Simulation summary

| crystal | symmetry | case | method | remark | result |
|---|---|---|---|---|---|
| TiS2 | P42/nmc | at 8 GPa | LDA | without LO-TO splitting | top zone-centre optical mode 433 cm⁻¹ |
| VWC2 | Pmm2 | - | PBE | - | incompressibility 322 GPa |